First-principles data

Compound & Space group & Method & Result \\
\hline
NbBiPb$_2$O$_6$ & C2/m & DFT (LDA) & mean electron mass 0.43 electron masses \\
AlInGa2S4Se2 & P1 & SevenNet-0+D3(BJ) (machine-learned potential) & shear modulus (Hill average) 16.90 GPa; Young's modulus (Hill average) 43.48 GPa; highest zone-centre vibration of the computed cell 386.7 cm⁻¹; energy of mixing from InGaS2Se and AlGaS2Se in the Cm structure 2.047 meV/atom; Poisson's ratio (Hill average) 0.286; longitudinal speed of sound in a polycrystal 3.708 km/s \\